Calculated properties

With r²SCAN+rVV10, we obtain for polar orthorhombic (Pca21) ZrO2 with Sc on 12.5% of the cation sites and compensating vacancies on 3.12% of the O sites (clamped to the polar phase's (001) plane at -2% biaxial strain, in its own lowest orientation, one quasi-random Zr28Sc4O62 cell) an ECN(Sc) of 6.2, an average bond distance of Sc to its bonded neighbors of 2.127 Å, an ECN(Zr) of 6.6, an average bond distance of Zr to its bonded neighbors of 2.134 Å, an ECN(O) of 3.4 and an average bond distance of O to its bonded neighbors of 2.134 Å. With r²SCAN+rVV10, we obtain for tetragonal (P42/nmc) Hf<sub>0.5</sub>Zr<sub>0.5</sub>O<sub>2</sub> co-doped with 12.5 at.% Sc and 6.25 at.% Mo (cation basis) (no applied stress, one SQS realization with cell contents Hf<sub>13</sub>Zr<sub>13</sub>Sc<sub>4</sub>Mo<sub>2</sub>O<sub>64</sub>) an ECN(Sc) of 6.7, an average bond distance of Sc to its bonded neighbors of 2.174 Å, an ECN(Hf) of 6.6, an average bond distance of Hf to its bonded neighbors of 2.134 Å, an ECN(Zr) of 6.8 and an average bond distance of Zr to its bonded neighbors of 2.155 Å.